DFT results

[DFT-PBE] orthorhombic InY2N3 [Immm, orthorhombic]: theoretical width of the largest electronic gap close to E_F = 1.282 eV, theoretical energy of the lowest unoccupied state relative to the highest occupied state = 1.282 eV
[DFT-PBEsol] monoclinic Ti2SiGe [C2/m, monoclinic], (010) face, 7.3 Å film: ⟨d_NN⟩ = 2.579 Å, vertical distance between the film's topmost and bottommost nuclei = 5.797 Å, shortest interatomic distance d_min = 2.488 Å
[PBE0@PBE] CdZnCl4 [P2/m], sheet, 2 layers: electron affinity χ = 3.18 eV
[optB88-vdW] ZrTiSi4 [Amm2], (010) surface, 3.6 Å film (remark: doubtful: it includes the strain energy of another functional's geometry): γ_surf = 2.07 J m⁻²